Calculated properties

Within DFT-PBE, Mo₃Fe₂CoB₃ (Amm2) (remark: doubtful: it includes the strain energy of another functional's geometry) is found to have an energy of mixing from MoFeB and MoCoB in the P-62m structure of -2.311 meV/atom.